DFT results

| compound | symmetry | case | method | remark | result |
|---|---|---|---|---|---|
| AlB2-type B2Cr | - | (11-20) biaxial strain, ε = +0.75% | DFT-LDA | - | total magnetic moment per atom 0.3 Bohr magnetons per atom |
| CaY3 | P4/mmm | - | HISS | - | DOS near E_F (about ±0.2 eV) 1.278 states/eV per atom; mean magnitude of the group velocity on the Fermi surface 2.169 10⁵ m/s |
| RbKCaH4 | I4mm | +5.4% shear strain between [001] and [100] | DFT-LDA | - | computed smallest direct gap 2.915 eV |
| HfN2Nb | P-3m1 | - | HISS | - | DOS near E_F (about ±0.2 eV) 0.126 states/eV per atom |
| AgBO2 | C2/m | - | evGW@r2SCAN | - | computed smallest direct gap 4.334 eV |
| Ag2Ga2S3Te | C2 | (010) biaxial strain, ε = -1.5% | OFR2 | - | total energy per atom referenced to zero strain 1.966 meV/atom; mean in-plane normal stress in the tension-positive convention -0.932 GPa |
| Ir2TaV5 | P-4m2 | - | DFT-LDA | doubtful: it includes the strain energy of another functional's geometry | ΔH_f -0.5 eV atom⁻¹ |
| Co3TaTi4 | P4/mmm | uniaxial strain ε = -0.8% along [110] | r2SCAN+rVV10 | - | DOS near E_F (about ±0.2 eV) 0.988 states/eV per atom; total energy per atom referenced to zero strain 0.483 meV/atom; longitudinal stress in uniaxial tension (+) or compression (−) -1.139 GPa |
| H6MnNa3 | R-3 | (11-20) biaxial strain, ε = -3.6% | AM05 | - | highest spin magnetic moment among all atomic sites 2.110 Bohr magnetons |
| AlAs2Ga2P | I-4m2 | (001) biaxial strain, ε = +0.8% | DFT (PBEsol) | - | average volume per atom 22 A^3/atom |
| AlC2TiV4 | P-6m2 | - | TM | - | average volume per atom 12 A^3/atom |
| Zn4Si3GeN8 | P1 | - | r2SCAN meta-GGA | - | avg. distance from Ge to its 4 NNs 1.849 Å |
| CdHg5Te6 | P3m1 | uniaxial strain ε = +1.6% along [0001] | r2SCAN meta-GGA | without LO-TO splitting | maximum zone-center phonon frequency (no LO-TO splitting) 143 cm^-1 |
| HfPtRuSc | F-43m | - | HISS+SOC | - | DOS near E_F (about ±0.2 eV) 0.569 states/eV per atom; mean magnitude of the group velocity on the Fermi surface 5.177 10⁵ m/s |
| Al3InP2Sb2 | Cm | (001) biaxial strain, ε = +1% | DFT-LDA | - | computed smallest direct gap 0.997 eV |
| PdGeS4 | P2/m | at 8 GPa | DFT-LDA | - | average volume per atom 16 A^3/atom |